formula  symmetry  case  functional  result
RuPdO₄  -  thin film exposing the (010) face, about 10 Å thick ({110} on the underlying tetragonal axes)  rMS-RPBEl  average DOS within approximately ±0.2 eV of the Fermi level 0.931 states/eV per atom
AuGa₂  -  thin film exposing the (111) face, about 10 Å thick, with Sb for the outermost Ga  DFT-LDA  average DOS within approximately ±0.2 eV of the Fermi level 0.337 states/eV per atom
Sc₃GaO  P6₃/mmc, No. 194  (101̄0) face, 15.8 Å film  HSE06 hybrid DFT  average DOS within approximately ±0.2 eV of the Fermi level 0.734 states/eV per atom
Mg₃Sc₃Pd₂Au  P6̄2m, No. 189  (101̄0) face, 6.2 Å film  DFT (PBEsol)  average DOS within approximately ±0.2 eV of the Fermi level 0.947 states/eV per atom
Fe3Co2Ni  P4mm  (110) surface, 6.9 Å film  HSE06 hybrid DFT  average DOS within approximately ±0.2 eV of the Fermi level 0.260 states/eV per atom; electron spin polarization in an energy window around E_F -17.18 %; maximum atom-resolved spin moment 3.276 Bohr magnetons
Ca3Mg2Ag  P4/mmm  -  DFT (PBEsol)  average DOS within approximately ±0.2 eV of the Fermi level 0.802 states/eV per atom
AgFeO2  C2/c  (001) surface, 5.0 Å film  r2SCAN meta-GGA  average DOS within approximately ±0.2 eV of the Fermi level 0.457 states/eV per atom; electron spin polarization in an energy window around E_F -72.18 %; maximum atom-resolved spin moment 2.785 Bohr magnetons
CrIr2Rh  I4/mmm  (100) surface, 7.5 Å film  DFT (PBEsol)  average DOS within approximately ±0.2 eV of the Fermi level 1.167 states/eV per atom; electron spin polarization in an energy window around E_F 20.05 %; maximum atom-resolved spin moment 2.169 Bohr magnetons
Ag₂Zn₈Ga  C2/m, No. 12  (100) face, 6.7 Å film  DFT-LDA  average DOS within approximately ±0.2 eV of the Fermi level 0.265 states/eV per atom
Ta₂Pt₄Ni₃  -  thin film exposing the (001) face, about 8 Å thick (on the ordered crystal's own axes), with Pd for the outermost Ni  r2SCAN meta-GGA  average DOS within approximately ±0.2 eV of the Fermi level 0.833 states/eV per atom
Ba₂PtGa  R3m, No. 160  (112̄0) face, 9.0 Å film  HISS  average DOS within approximately ±0.2 eV of the Fermi level 0.630 states/eV per atom
TiAgIn  C2/m, No. 12  -  HSE12  average DOS within approximately ±0.2 eV of the Fermi level 0.309 states/eV per atom; electron spin polarization in an energy window around E_F 16.05 %; maximum atom-resolved spin moment 1.151 Bohr magnetons
Rh₃Sn  Pm3̄m, No. 221  (111) face, 6.8 Å film  r2SCAN meta-GGA  average DOS within approximately ±0.2 eV of the Fermi level 0.839 states/eV per atom
Ti₄BiN₂S  P6̄m2, No. 187  (112̄0) face, 8.0 Å film  HSE06 hybrid DFT  average DOS within approximately ±0.2 eV of the Fermi level 0.394 states/eV per atom
V11Cr  Cmmm  (010) surface, 18.8 Å film  r2SCAN+rVV10  average DOS within approximately ±0.2 eV of the Fermi level 1.517 states/eV per atom
Ti₅Rh₄Pd  P4/mmm, No. 123  -  r2SCAN meta-GGA  average DOS within approximately ±0.2 eV of the Fermi level 1.117 states/eV per atom